LAK on r2SCAN geometries run on a-InGaZnO (In:Ga:Zn = 5:1:3), O atom (bonded to 3 In; 3.55 Å from the defect) at an O vacancy (charge 0; the missing O was bonded to 3 In and 1 Zn; nearest metals In at 1.7 Å, In at 1.9 Å, Zn at 2.2 Å, In at 2.7 Å and In at 3.5 Å) (remark: such values missed their lab check; a learned potential made the glass) finished: C_Q (e²qQ/h) of ¹⁷O = 3.85 MHz
r2SCAN ΔSCF on r2SCAN+rVV10 geometries run on hydroxyl-terminated α-Al2O3(0001) at a bridging OH coverage of 15.3 nm⁻², C atom (in C2H6In; bonded to 3 H and In; one of 2 alike) of the adsorbed product of the step O-H* + InMe3 → O-InMe2* + CH4, at a coverage of 0.73/nm² (remark: not checked against measurements; the product may have lower forms) finished: C 1s BE shift relative to C coordinated to 3 H and one In in trimethylindium (TMI) vapor = -1.18 eV, initial-state part of the C 1s shift (relative to C bonded to 3 H and In in gaseous InMe3) = -0.32 eV, final-state (screening) part of the C 1s shift (relative to C bonded to 3 H and In in gaseous InMe3) = -0.86 eV
one-shot HSE06 on r2SCAN+rVV10 orbitals and geometries run on vacuum-separated HfO2 (111) slab containing 4 cation planes and constructed from the non-centrosymmetric orthorhombic structure (space group Pca2_1), P ∥ c, 1×2 cell, 1 O²⁻ moved (P− face → P+ face) per 90 Å² (remark: this method missed its lab check; the k-mesh can miss a band edge) finished: ionization energy from the bulk VBM at the positive polar surface = 8.39 eV, ionization energy from the bulk VBM at the negative polar surface = 8.03 eV
r2SCAN run on zinc blende aluminum arsenide, O_As–H_i pair, charge 0, Cs symmetry, atom: the defect's H, with 2 Al as neighbours (remark: further local modes may be missing) finished: largest principal self-force constant with all other atoms frozen = 9.54 eV/Å², intermediate principal value of the onsite force-constant tensor Φ_ii (all other atoms clamped) = 1.97 eV/Å², lowest eigenvalue of the single-atom Hessian (all other atoms frozen) = 1.37 eV/Å², H − D isotopic difference in harmonic zero-point vibrational energy (ZPVE) = 53 meV
r2SCAN-D4//ωB97X-D3(BJ) run on homogeneous gas-phase Nb((CH3)3CN)(N(CH3)2)3 + H2O reaction producing Nb((CH3)3CNH)(N(CH3)2)3(OH) (remark: not checked against measurements) finished: enthalpy of reaction at 298 K = -71.2 kJ/mol
ωB97X-D3(BJ) run on gaseous Ga(NH2)3⁺, doublet, cation of: triamidogallium finished: shortest center-to-ligand Ga-N distance = 1.773 angstrom, longest Ga–N distance from the central atom to a ligand = 2.018 angstrom, θ_min(N–Ga–N) = 107 deg, maximum N-Ga-N angle = 145 deg
r2SCAN run on the hcp Ru(10-10) / 3.5 O atoms per nm² / hcp Ru(10-10) junction, listed from the bottom up, close-packed rows parallel (remark: an idealized interface) finished: Bader net charge per nm² of interface, O = -3.0 e/nm²
HSE06 on r2SCAN geometries run on germanium (space group Fd-3m) with a substitutional bismuth concentration of 1.4×10²¹ atoms/cm³ (3.12 at.%), periodic neutral impurities, r2SCAN lattice of the undoped host, spin-orbit coupling neglected, conduction band minimum taken at the L point (remark: not checked against measurements) finished: folding-corrected band slope dE/dk at the Fermi surface relative to the undoped band's = 1.01, Bloch spectral weight of the unfolded band at the Fermi level E_F = 85 %, site-projected band weight on Bi (Fermi surface) = 8.6 %, band weight on replaced host atom (undoped, at FS) = 3.1 %